Calculated properties

one Ru adatom on pseudomorphic 2 ML Ru/Rh(111) / transition-state theory on r²SCAN+rVV10 with PBEsol's prefactor (remark: not checked against measurements; the slab's magnetism may be an artefact; the added element's arrangement is assumed) / rate constant k_hop(25 °C) per path, easiest direction 5100 s⁻¹ / rate constant k_hop(100 °C) per path, easiest direction 300000 s⁻¹ / rate constant k_hop(250 °C) per path, easiest direction 3.2e+07 s⁻¹ / rate constant k_hop(400 °C) per path, easiest direction 4.2e+08 s⁻¹
atomic Br adsorbed on β-Si3N4(0001) with 6.0 NH2 and 6.0 NH per nm², coverage 0.67 per nm² / r²SCAN+rVV10 (remark: a self-trapped state could be lower; the gap nearly closes, so it's sensitive to the cell and method) / minimum H-bond length, surface N-H···Br (H···acceptor distance) 2.39 Å